Computed values

| Compound | Symmetry | System | Functional | Result |
|---|---|---|---|---|
| Ca₉ZnAs₆O₂₆ | P1 | - | r2SCAN+rVV10 | formation energy -2.42 eV/atom |
| Nb₆K₂P₃S₆ | P6₃/mcm | - | r2SCAN meta-GGA | bulk modulus 83 GPa |
| MnMoO4 | C2/m | (111) surface | r2SCAN+U | surface energy 0.51 J/m2 |
| HfMoO5 | C2/c | - | r2SCAN meta-GGA | net magnetic moment 0.00 μB/atom |
| ZnCuMg(103) surface | Imma | - | r2SCAN meta-GGA | surface energy 1.35 J/m2 |
| Li₃SbO₆H₆Cl₂ | C2 | - | HSE06 hybrid DFT | computed least direct gap 5.83 eV |
| Ta₄Bi₁₀AgLaO₂₈ | P1 | - | r2SCAN meta-GGA | net magnetic moment 0.00 μB/atom |
| Ca₂SrGeI₂ | C2 | - | G₀W₀@r2SCAN (with r2SCAN's spin-orbit coupling added) | computed least direct gap by G0W0 with spin-orbit coupling 1.57 eV; computed excess of the least direct gap over the band gap by G0W0 with spin-orbit coupling 0.15 eV |